{"formula": "B3P2N", "sg": "Cmcm", "xc": "PET-OMat-S (machine-learned potential)", "remark": "doubtful: it includes the strain energy of another functional's geometry", "ΔH_f [eV per atom]": -0.29}
{"formula": "IrAuSn4", "sg": "P4/mmm", "xc": "r2SCAN meta-GGA", "ΔH_f [eV per atom]": -0.17}